formula & space group & case & method & remark & result \\
\hline
hexagonal CaZn$_5$ & P6/mmm & (10$\bar{1}$1) slab, outermost layer a half layer of Zn, subsurface Zn and CaZn$_2$ & DFT-r2SCAN & - & isotropic part of the surface stress tensor (positive for tension) 0.8 N/m \\
triclinic CuP$_{15}$ & P$\bar{1}$ & (1$\bar{1}$0) slab, outermost layer P, subsurface P, P, 2 P, P and P & r2SCAN+rVV10 & - & isotropic part of the surface stress tensor (positive for tension) 0.0 N/m \\
pirquitasite (Ag$_2$S$_4$SnZn) & I$\bar{4}$ & S vacancy & DFT-HSE06 & further charges may be stable & trap level E$_t$ − E$_v$ (2+/0) 0.36 eV; trap depth E$_c$ − E$_t$ (2+/0) 1.28 eV \\
orthorhombic B$_2$C$_2$Mg & Cmce & (001) slab, outermost layer a half layer of Mg, subsurface BC$_3$, B$_6$C$_2$ and BC$_3$ & DFT-r2SCAN & - & E$_{surf}$ 1.65 J/m² \\
rhombohedral P$_3$Sn$_4$ & R$\bar{3}$m & (10$\bar{1}$1) slab, outermost layer Sn, subsurface P and Sn & DFT-r2SCAN & - & E$_{vac}$ − E$_F$ 4.24 eV \\
monoclinic CoSi$_2$Zr$_2$ & C2/m & neutral Co vacancy, at the Co-rich extreme & DFT-r2SCAN & - & defect formation energy (no ionic relaxation) 1.87 eV; ΔM$_{tot}$ 1.7 μ_B \\
Dy$_{3}$SnC & Pm$\bar{3}$m & (111) slab, terminated by Dy$_{3}$Sn over C & DFT-r2SCAN & - & E$_{vac}$ − E$_F$ 3.58 eV \\
hexagonal SiSrZn & P6$_3$/mmc & (10$\bar{1}$1) slab, outermost layer Sr, subsurface Zn and, on the other side, outermost layer Zn, subsurface Si & DFT-r2SCAN & - & surface energy γ̄ (mean of top and bottom surfaces) 1.03 J/m²; azimuthally averaged mean surface stress (tensile > 0) 0.2 N/m \\
CdGeN2 & Pna21 & self-trapped hole & DFT-r2SCAN & no self-trapped carrier was found & E$_{trap}$ 0.00 eV \\
monoclinic B$_2$Mg$_3$O$_8$Pd & C2/m & (11$\bar{1}$) slab, outermost layer O, subsurface 2 O, from the bulk band edges & DFT-HSE06 & - & ionization potential 7.59 eV \\
monoclinic C$_2$La$_6$N & C2/m & - & r2SCAN+rVV10 & - & enthalpy of formation -0.50 eV/atom \\
monoclinic Ag$_2$In$_2$S$_3$Se & C2 & (110) slab, outermost layer S, subsurface In, from the bulk band edges & r2SCAN+rVV10 & - & electron affinity (EA) 5.30 eV \\
monoclinic Ca$_6$K$_2$O$_{15}$Si$_4$ & P2/c & K-on-Ca antisite defect, Wyckoff position 2e at (0, 0.7, 0.25) & r2SCAN with HSE06 band edges & further charges may be stable & no. of unpaired electrons for defect charge 0 1; no. of unpaired electrons for defect charge -1 0.00 \\
hexagonal DyNiP & P6$_3$/mmc & (0001) slab, outermost layer a half layer of Dy, subsurface Ni & DFT-r2SCAN & - & surface relaxation Δz of the outer Dy atoms (relative to the slab center, outward positive) -0.35 Å \\
tetragonal BaNb$_7$O$_9$ & P4/mmm & dilute Cu impurity & DFT-r2SCAN & it replaces Nb & enthalpy of dissolution per solute atom at saturation 2.21 eV; solute misfit volume -2.6 Å³ per solute atom \\
tetragonal Ag$_2$BeS$_4$Sn & I$\bar{4}$ & Co atom occupying a Sn lattice site & r2SCAN with HSE06 band edges & - & trap level E$_t$ − E$_v$ (+/0) 0.38 eV; trap depth E$_c$ − E$_t$ (+/0) 1.70 eV; trap level E$_t$ − E$_v$ (0/-) 0.80 eV; trap depth E$_c$ − E$_t$ (0/-) 1.27 eV; trap level E$_t$ − E$_v$ (-/2-) 1.59 eV; trap depth E$_c$ − E$_t$ (-/2-) 0.48 eV \\